Calculated properties

intermetallic MgPt (P4/mmm, No. 123) by PBEsol => phonon-limited resistivity at 300 K along the best direction 2.11 μΩ cm, ratio of the highest to the lowest resistivity by direction 1.39, resistivity at 300 K of a square wire 8 nm wide 11.2 μΩ cm
rock-salt LaTe by PBEsol => phonon-limited resistivity at 300 K along the best direction 23.48 μΩ cm, ratio of the highest to the lowest resistivity by direction 1.00, phonon-limited resistivity at 77 K by Ziman's formula 5.02 μΩ cm, rise of the phonon-limited resistivity with temperature at 300 K 0.34 % per K, Drude lifetime of the electrons at 300 K 8.5 fs, plasma energy in PBEsol 4.96 eV